First-principles data

r2SCAN+SOC predicts that holes in Rb2CO3 in P21/c (remark: The holes are so heavy that they may hop rather than move in bands, which the calculation assumes) has a peak τ-scaled power factor σS²/τ at 300 K of 6.1 ×10¹⁰ W/(m K² s), a peak τ-scaled power factor σS²/τ at 600 K of 5.3 ×10¹⁰ W/(m K² s) and a peak τ-scaled power factor σS²/τ at 900 K of 4.1 ×10¹⁰ W/(m K² s).

r2SCAN+rVV10 gives InBaP in Pnma a vib. free energy (50 K) of 24 meV atom⁻¹, a vib. free energy (100 K) of 18 meV atom⁻¹, a vib. free energy (200 K) of -7 meV atom⁻¹, a vib. free energy (298 K) of -43 meV atom⁻¹, a vib. free energy (600 K) of -198 meV atom⁻¹ and a vib. free energy (1000 K) of -462 meV atom⁻¹.

r2SCAN+U predicts that weberite-type GaNiNa2F7 (remark: without LO-TO splitting) has a highest optical phonon frequency at Γ of 603 cm^-1.

HSE06 predicts that Ca6Ge2NF in Fm-3m has a clamped-ion dielectric permittivity ε(∞) of 12.0, a RI of 3.47, a Δn of 0.000, a below-bandgap Fresnel reflectance of 0.305 and an electronic polarizability of 40.8 Å³ per formula unit.